We ran DFT (r2SCAN) on CoNiCuAl2 [P3m1] (pressure: 3 GPa) and found that its DOS within ~0.2 eV of EF is 0.529 states/eV per atom.